Calculated properties

* TiCrAs2 in P-3m1: r2SCAN nearest-neighbour Cr–As distance 2.54 Å, nearest-neighbour Ti–As distance 2.61 Å